DFT results

Q: What does PET-OMat-S (machine-learned potential) give for SnInO4 [#119] ((110)-plane biaxial strain: -3.6%, cell clamped out of plane)?
A: The total energy per atom referenced to zero strain is 29.71 meV/atom and the half-trace of the in-plane stress tensor (compression negative) is -9.330 GPa.

Task: estimate the DFT (PBEsol) result for WTeO6 [#65] (biaxial ε∥ = +1.6%, (100) plane).
Answer: total energy per atom referenced to zero strain 10.14 meV/atom and half-trace of the in-plane stress tensor (compression negative) 6.937 GPa

Q: What does MACE-MPA-0 (machine-learned potential) give for Y5Nb2O12 [#12] ((001)-plane biaxial strain: +2%, cell clamped out of plane)?
A: The total energy per atom referenced to zero strain is 11.24 meV/atom and the half-trace of the in-plane stress tensor (compression negative) is 6.241 GPa.

Task: estimate the r2SCAN+D3(BJ) result for TiSn2S3Se3 [R3] (-2% uniaxial strain along [11-20]).
Answer: total energy per atom referenced to zero strain 3.085 meV/atom and uniaxial stress (tension positive) -2.022 GPa